DFT results

Sn2InCu3Ag2 (Pm) was studied in r2SCAN meta-GGA, where its minimum first-shell distance around In equals 2.737 Å and its longest In bond length in the first coordination shell equals 3.111 Å.
Within HSE06 hybrid DFT, Ga2PSb (P-4m2) (with the lattice vectors of Ga2AsSb) is found to have a theoretical minimum direct band gap of 0.650 eV.
Within DFT (PBE), TaZnB4 (Pmmm) (on the lattice of TaAlB4) is found to have an average nearest-neighbor distance ⟨d_NN⟩ of 1.968 Å and an average Zn-site bond length (12 nearest neighbors) of 2.410 Å.
Within DFT (PBE), HfYN2 (P4/mmm) is found to have a density of states N(E) averaged over approximately E_F ± 0.2 eV of 0.206 states/eV per atom and an average electron speed at the Fermi level of 9.375 10⁵ m/s.
K3RbCr2O8 (P-3m1) was studied in HSE06 hybrid DFT (remark: doubtful), where its theoretical minimum direct band gap equals 4.431 eV.
Within r2SCAN meta-GGA, V2O5 (C2/m) (with the lattice vectors of Nb2O5) is found to have a theoretical bandgap of 1.22 eV. Experimentally, unstrained V2O5 (orthorhombic, Pmmn) has an optical gap of 2.2 eV (single crystal, optical absorption edge).
Within DFT (PBE), ZnBe5Hg3Cd3S12 (P31m) ((0001)-plane biaxial strain: -1.5%) is found to have a V/N of 20.1 Å³/atom.
Within r2SCAN meta-GGA, Zr2Hf3N5 (Immm) ((100)-plane biaxial strain: +2%) (remark: doubtful) is found to have a ΔE vs. the undeformed cell of 14.73 meV atom⁻¹.
NbTa3ZrHfC6 (Cm) (+2.25% [001] uniaxial strain) was studied in r2SCAN+rVV10, where its density of states N(E) averaged over approximately E_F ± 0.4 eV equals 0.290 states/eV per atom.
Co4B3 (C2/c) (+0.5% [001] uniaxial strain) was studied in DFT (PBE), where its density of states N(E) averaged over approximately E_F ± 0.4 eV equals 0.949 states/eV per atom, its electron spin polarization in an energy window around E_F equals -24.83 %, its maximum spin magnetic moment on a single atom equals 0.329 Bohr magnetons, its ΔE vs. the undeformed cell equals 0.150 meV atom⁻¹ and its longitudinal stress in uniaxial tension (+) or compression (−) equals 1.162 GPa.
Within PBE0, InAl2Sc3N6 (P-1) (P-1-type order, 36% pairs of dissimilar atoms) (remark: doubtful: it includes the strain energy of another functional's geometry) is found to have a ΔE relative to the Cm configuration of -6.491 meV atom⁻¹.
Ga6Ni2Ti3 (Pmmn) was studied in DFT (PBE), where its V/N equals 14.8 Å³/atom.